Calculated properties

Formula, Symmetry, Case, Functional, Remark, Result
bond cleavage in HCOOH* to yield HCOO* and H* on Ir(111) with an acetylacetonate adlayer of 1.9 ligands nm⁻², -, "1.61 nm² cell, acac: acetylacetonate", rev-vdW-DF2, this method missed its lab check on clean surfaces' barriers; the clean surface's cell may differ in width, "coverage-induced shift of the transition-state energy from its clean-surface value, both relative to the gas phase -0.05 eV"
"H-loss step SiH₂Cl₂* → SiHCl₂* + H* on the ScSi(010) slab (Sc/Si-terminated, bulk cell edges c < a < b)", -, -, optB88-vdW//rev-vdW-DF2, the same calculation in rev-vdW-DF2 missed its lab check; a much lower path may exist; it probably has a faster way to split; DFT didn't follow the whole path; a reactant or product has no intact minimum, reaction barrier measured from the adsorbed reactant 1.68 eV; apparent activation energy relative to the gas-phase reactant -0.78 eV
N on O's site in amorphous Ga-Zn oxide (Ga:Zn = 2:1), -, "at an O site originally bonded to Ga at 1.82 Å, Ga at 1.95 Å, Zn at 1.98 Å, Fermi level at the conduction band minimum, against ½N2 and ½O2", HSE06, "a learned potential made the glass; not checked against measurements, and a related check on crystals missed; one site in one model", energy of formation for charge state +1 5.29 eV; energy of formation for charge state -1 3.55 eV
amorphous In-Ga oxide (In:Ga = 1:2), -, "O atom (bonded to 3 In and 1 Ga; 2.27 Å from the defect) at an O vacancy holding one H (charge -1; as H on metal; the missing O was bonded to 3 In and 1 Ga; nearest metals Ga at 1.8 Å, In at 2.2 Å, In at 2.4 Å, In at 2.7 Å and Ga at 2.8 Å)", HSE06 on r²SCAN geometries, "such values missed their lab check; a learned potential made the glass; metals trap two of the electrons, and in HSE06 such forms are almost never as stable as charge +1; includes a lasting rearrangement of the glass", ¹⁷O NMR quadrupolar coupling parameter C_Q 2.75 MHz
zircon-type HfSiO₄, -, "point defect Sb_Hf, net spin moment: 1 μB for charge 0, 0 μB for charge -1", HISS, one charge is never the lowest (negative U); this method missed its lab check, (−/0) thermodynamic transition level above the valence band edge 3.77 eV; (−/0) thermodynamic transition level below the conduction band edge 4.44 eV
RuTi, "Pm-3m, No. 221", "V_Ti–N complex, N neighbors: 1 Ru + 4 Ti, one Ru relocated (Ru site → Ti site), incl. vacancy formation energy, μ(N) from N₂(g), μ(Ti) from elemental Ti", RPBE on rescaled r²SCAN geometries, not checked against measurements, heat of solution without zero-point correction 3.19 eV; energy of dissolution (r2SCAN ZPVE included) 3.22 eV
Al(C₂H₅)₃(a) → Al(C₂H₅)₂(a) + C₂H₅(a) on Al-terminated Al₃Ta(110) with 2.9 adsorbed N(CH₃)₂ per nm², -, surface cell area 1.4 nm², harmonic transition-state theory on optB88-vdW//rev-vdW-DF2, "the same calculation in rev-vdW-DF2 missed its lab check on clean surfaces' barriers; the layer rearranges into a higher form than its reference, and a lower one may exist; any barrier to entering the layer is left out; may be too fast, as any rise to the separated fragments isn't counted", "log₁₀ of the reaction probability per gas-surface collision at 300 °C, without blocking by the layer -2.2"
"hydroxylated monoclinic HfO2(-111), with 2.3 terminal OH and 2.3 bridging OH per nm²", -, "band of the symmetric W-F stretch of F bonded to W (one mode per cell) at the reacting site after the step O-H* + WF6 → O-WF5* + HF, 1.3 nm² cell", r²SCAN+rVV10, "such values missed their lab check in r2SCAN+rVV10; other bonds also changed, which the equation doesn't show; the product may have lower forms", harmonic vibrational frequency 710 cm^-1; ω_harm (D in place of H) 712 cm^-1
Ge-I, -, "(Bi_Ge–P_Ge) defect complex, at the measured lattice, charge +1, spin 1/2, about Cs symmetry, nucleus: P with 3 Ge at 2.37 to 2.38 Å and 1 Bi at 2.76 Å, part of the defect and with the most spin", r²SCAN on HSE06 geometries, this charge is never the stable one, Voronoi spin population of the atom 0.231 electrons
Ta on Mo's site in free-standing monolayer MoS2 (2H) under 2% biaxial compression, -, -, HSE06, -, most stable charge state for EF at midgap -1 e; highest thermodynamically stable charge state 0.00 e; minimum stable charge state -1 e
AlN(10-10) surface with every topmost Al capped by one NH₂ and every topmost N by one H, -, "surface N atom (bonded to 2 H and Al, and to Zn of the adsorbate; donating an H bond to N; level with the adsorbate-free surface's top heavy atom) beside the adsorbed product of the step N-H* + ZnEt2 → N-ZnEt* + C2H6, adsorbate coverage of 1.08 per nm²", HSE06 ΔSCF on r²SCAN+rVV10 geometries, "its lab check passed, but had no case like this; the product may have lower forms", "N 1s BE (vs. E_vac of the adsorbate-free surface, one-point calibration to experiment) 402.54 eV; N 1s chemical shift referenced to the substrate's own N 1s line 1.60 eV"
a free-standing (001) film of 3 cation layers cut from θ (C2/m) Al2O3, -, "indexed on a 11.8 × 2.9 × 5.6 Å cell, bare", HSE06 on r²SCAN+rVV10 geometries, not checked against measurements; it may have no barrier to the lower form; only metastable, surface formation energy (mean of both faces) 1.91 J m⁻²; energy referenced to corundum-structured α (R-3c) bulk 725.4 meV per cation; absolute electrostatic potential energy difference between the vacuum regions on either side of the slab 0.66 eV
Pt, "Fm-3m, No. 225", "close-packed A-step edge (square microfacet) on the (111) face, single-layer height, without reconstruction", GGA-PBEsol, not checked against measurements; not resolved from the numerical error, step-step repulsion strength A (energy per length A/w² at step spacing w) 594 meV Å
a-In-Zn-O (cation ratio In:Zn = 1:3), -, "Zn atom (neighbours O at 1.93, 1.96 and 1.96 Å; H at 1.84 Å; nearest metal In at 3.09 Å; 1.84 Å from the defect) at an O vacancy holding one H (charge +1; as H on metal; the missing O was bonded to 1 In and 3 Zn; nearest metals In at 1.8 Å, Zn at 2.1 Å, Zn at 2.2 Å, Zn at 2.2 Å and In at 3.3 Å)", HSE06 on r²SCAN geometries, such values missed their lab check; a learned potential made the glass, QCC C_Q for Zn-67 25.7 MHz; quadrupole asymmetry parameter η 0.36
α-cristobalite SiO2(101) with 4.9 single silanols per nm², -, "V atom (in C6H13O3V; bonded to 3 O, and to 2 O of the surface) of the adsorbed product of the step O-VO(OiPr)2* + H → O-VO(OiPr)(OCMe2)* + H2 (earlier: VO(OiPr)3 binds at O-H and loses OiPr as iPrOH), coverage 0.61 per nm²", r²SCAN+rVV10, the product may have lower forms, minimum bond distance r_min(V–O) 1.59 Å; largest bonded V–O distance 2.05 Å; closest V–O contact distance to the surface 1.88 Å; maximum V–O bond distance to the substrate 2.28 Å; height above the topmost non-hydrogen atom of the adsorbate-free surface 1.1 Å
Cd-doped wurtzite ZnS with Cd on 4.17% of cation sites, -, "fully relaxed, single Zn₄₆Cd₂S₄₈ SQS", GGA-PBEsol, not checked against measurements, "static dielectric constant in the c-plane, strain-clamped 8.71; static dielectric constant parallel to c at constant strain, ε∥^S 9.26; ε∞,⊥ 6.00; extraordinary component of the high-frequency dielectric tensor, E ∥ c 6.13"
2H-WSe₂, -, "(Mo_W–P_Se) defect complex, 2H polytype, at the measured lattice, charge 0, Cs symmetry, local vibrational mode: the highest of 3, mainly a stretch of Mo-P", GGA-PBEsol, -, harmonic frequency 359 cm^-1
VN, "P-6m2, No. 187", "Si dissolved, rich limits from the elemental reference phases or the onset of spontaneous vacancy formation, neglecting secondary compound phases", PBEsol on r²SCAN geometries, the same calculation in r2SCAN missed its lab check; this route is in doubt, "equilibrium activation energy Q for diffusion via V vacancies in the V-rich limit, measured from its lowest-energy site 7.02 eV; equilibrium activation energy for diffusion by the N vacancy mechanism, relative to its most stable site (V-rich limit) 4.74 eV; equilibrium activation energy for diffusion by the V vacancy mechanism, relative to its most stable site (N-rich limit) 4.26 eV; Q (V_N mechanism, equilibrium, N-rich, from the most stable site) 13.01 eV"
adsorbed Ti 4-mer on clean rutile-type TiO₂(110), -, unreacted adsorbed state, HSE06+D3(BJ)//r²SCAN+rVV10, "the same calculation in r2SCAN+rVV10 missed its lab check; a larger cell may hold a lower, longer shape; rests on an intact structure that is metastable against reacting with the surface; the program warned about an electronic state; its magnetic state differs between methods; depends on the slab's thickness", energy of the heaped or upright form relative to the flat-lying form 2.28 eV
a-In–Ga–Zn–O with cation ratio In:Ga:Zn = 3:2:1, -, "O atom (bonded to 2 In and 2 Ga; 2.61 Å from the defect) at interstitial H (charge -1; as H on metal; nearest metals In at 1.8 Å, Ga at 2.5 Å, Zn at 2.7 Å, In at 3.0 Å and Ga at 3.1 Å)", r²SCAN, "such values missed their lab check; a learned potential made the glass; usually not the lowest form at this charge; the sign means little, as η is near 1", ¹⁷O NMR quadrupolar coupling parameter C_Q 2.62 MHz; quadrupole asymmetry parameter η 0.94
bixbyite In₂O₃, -, "(N_O–N_O) defect complex, charge +2, C2 symmetry, local vibrational mode: the only one, mainly a stretch of N-N", r²SCAN, -, fractional contribution of one of the defect's two nitrogen atoms to the kinetic energy of the mode 0.50; fraction of the mode's kinetic energy on the other of the two defect N atoms 0.50; tilt of the oscillation direction away from ⟨110⟩ for the other N atom of the defect complex 3 °
Si-I, -, "point defect S_Si, charge +1, spin 1/2, about Td symmetry, nucleus: Si with 4 Si at 2.35 to 2.37 Å, 3.77 Å from the atom with the most spin, mean of 12 alike", HSE06, the isotropic part lacks core polarization, smallest-magnitude principal value of the ²⁹Si hyperfine tensor -9.55 MHz; ²⁹Si hyperfine parameter A2 (principal values ordered by magnitude) -10.2 MHz; ²⁹Si A-tensor eigenvalue of greatest magnitude -11.8 MHz
amorphous In-Zn oxide (In:Zn = 1:5), -, "O atom (bonded to 1 In and 3 Zn; 2.79 Å from the defect) at an O vacancy with one H 4.0 Å away (charge -1; as H on metal; the missing O was bonded to 4 Zn; the metals nearest to the vacant site are In at 1.9 Å, Zn at 2.0 Å, Zn at 2.0 Å, Zn at 2.0 Å and In at 3.2 Å)", r²SCAN, "not checked against measurements; a learned potential made the glass; it may ionize in a larger cell; metals trap two of the electrons, and in HSE06 such forms are almost never as stable as charge +1; without the cell's charged background, about 0.2 eV higher per unit of positive charge; with the core hole its sign may differ", initial-state O 1s core-level shift (CLS) from the mean O binding energy in the defect-free film -0.35 eV; initial-state O 1s core-level shift (CLS) from the same atom's binding energy in the pristine structure -0.04 eV
amorphous Ga-Zn oxide (Ga:Zn = 1:5), -, "O atom (bonded to 1 Ga and 2 Zn at 1.83 to 2.02 Å), defect-free, quenched sample 6", LAK on r²SCAN geometries, "such values missed their lab check; a learned potential made the glass; the sign means little, as η is near 1", ¹⁷O NMR quadrupolar coupling parameter C_Q -3.66 MHz
"BBr₂OH + H₂O → BBr(OH)₂ + HBr TS (protolysis, gas phase)", -, singlet reaction channel, ωB97X-D3(BJ), -, absolute value of the imaginary frequency 685 cm^-1; net Hirshfeld charge on the first reactant moiety -0.23 e
AlCl adlayer on the Al-terminated NiAl (100) facet, -, surface cell area 1.0 nm², RPBE//rev-vdW-DF2, "not checked against measurements; at best metastable in rev-vdW-DF2; a forced packing, past saturation", "average chemisorption or physisorption energy per adsorbate at 12.1 per nm², negative if bound -0.93 eV"
C, Fd-3m, "Mo on C's site, charge +2, Mo relaxed off the site", HSE06 (partly with r²SCAN force constants) + T-matrix, "not checked against measurements; from a small supercell, whose images affect the defect strongly", "lowest-lying phonon scattering resonance frequency, phase-shift derived, sharp or broad 7.7 THz"
perovskite-type SrTiO₃ in which calcium replaces 1 of the strontium atoms and hafnium replaces 1 of the titanium atoms in 8 formula units, -, "one stress-free quasi-random supercell, space group: P1, pseudocubic axes: a ≤ b ≤ c, single domain, temperature: 0 K, strain: fixed", GGA-PBEsol, "the same calculation in r2SCAN+rVV10 missed its lab check; the perovskite cell's tilts and polarity may come from its cation order; functionals disagree over twofold along one direction; the cell is polar, so this may be a frozen ferroelectric's response; omits the quantum motion that keeps real SrTiO3 non-polar", static relative permittivity εr (lowest principal value) 73.2; middle eigenvalue of the static dielectric tensor 103; maximum static dielectric eigenvalue ε_max 145
near-interface Ga dangling bond with three N back-bonds at HfO₂/GaN(0001), -, "0.7 Å into the GaN from interface 1, the Ga face, (0001), of GaN against HfO2, total charge 0, reaction: Ga-H + H′2 → Ga-H′ + HH′", RPBE + transition-state theory with a kT/h prefactor, one path at one site in one model; not checked against measurements, log₁₀ of the forward reaction rate (s⁻¹) including zero-point energy at 125 °C -5.3; log₁₀ of the forward reaction rate (s⁻¹) including zero-point energy at 400 °C 2.3; log10 of the ZPE-corrected reverse rate constant in s⁻¹ at 125 °C -5.3; log10 of the ZPE-corrected reverse rate constant in s⁻¹ at 400 °C 2.3
single Co adatom at an A step (with a square microfacet) of Ru(0001), -, -, RPBE, the same calculation in r2SCAN+rVV10 missed its lab check on metal adatoms, "adsorption energy of the adatom attached to the step from the lower terrace, free-atom reference (negative = bound) -4.287 eV"
elementary step Co(CH₃CH(CH₃)NC(CH₂)NCH(CH₃)CH₃)(ads) → Co(ads) + CH₃CH(CH₃)NC(CH₂)NCH(CH₃)CH₃(ads) on the mixed Co/Si-terminated CoSi₂(110) surface, -, -, harmonic transition-state theory on RPBE//rev-vdW-DF2, "the saddle has no imaginary mode on a rigid slab; the barrier may be too low, as DFT didn't follow the whole path", "log10 kf(200 °C) in s⁻¹ 7.8; log10 kf(300 °C) in s⁻¹ 8.7; log10 kf(400 °C) in s⁻¹ 9.4; log10 of the reverse rate coefficient in s⁻¹ per surface site at 300 °C, for unit coverages of the reacting species 5.2"
4H-SiC, -, "point defect Ti_C, 4H polytype, C(h) site, +1 charge state, 1 unpaired electron, off-site Ti akin to an interstitial adjacent to a vacancy", GGA-PBEsol, "from a small supercell, whose images affect the defect strongly", interatomic distance from Ti to each of its 2 nearest C among the neighbours of Ti and of its original site 2.18 Å; spring constant for stretching between titanium and each of the 2 closest carbon atoms adjacent to it or to its initial position 7.2 eV/Å²; interatomic distance between Ti and the closest of the silicon atoms neighboring it or its unrelaxed position 2.20 Å; k_stretch(Ti–Si) for the Si closest to Ti among those adjacent to it or to its initial site 15.8 eV/Å²; interatomic distance from Ti to each of its 2nd to 3rd nearest Si among the neighbours of Ti and of its original site 2.30 Å; Ti–Si bond-stretching force constant k (2nd–3rd closest Si among the neighbours of Ti and of its original site) 11.9 eV/Å²